Computed values

With SevenNet-0 (machine-learned potential), we obtain for post-perovskite CaRhO3 an energy of formation of -1.72 eV per atom.
With DFT-PBE, we obtain for rhombohedral BiInGa2O6 (space group R3, No. 146) a hole mass (harmonic mean over directions) of 2.182 m_e.